First-principles data

formula, space group, method, remark, ΔE_mix vs. Fm-3m K2MnCl6 and Fm-3m K2MnI6 [meV per atom]
MnK2I2Cl4, No. 139, LDA, doubtful: it includes the strain energy of another functional's geometry, 18.33
MnK2I5Cl, No. 107, HSE, doubtful: the cell and its end members may not have kept one structure, 5.410